{"formula": "FeCo2Ir2ZnGa2", "sg": "No. 123", "case": "2 + 2 superlattice", "xc": "LDA", "remark": "doubtful", "magnetocrystalline anisotropy energy E_MCA (positive favors an easy axis) [meV/atom]": -0.200, "MCA energy density (+ easy axis, − easy plane) [MJ/m³]": -2.658}